First-principles data

[r2SCAN+rVV10] clean (110) facet of Mo, MoCl5 adsorbed on a full inhibitor layer of benzenethiol (bound by PhSH → C6H5* + S* + ½ H2; 2.0 per nm²), less one molecule per cell,, 1.54 nm² supercell: closest Cl···Mo contact, Cl of the molecule to Mo of the surface = 2.43 Å, shortest Mo–Mo distance between the molecule and the surface = 2.67 Å, vertical position of the precursor's Mo atom relative to the topmost non-hydrogen atom of the unperturbed layer, positive above = -0.1 Å, adsorbate net charge from Bader analysis = -1.77 e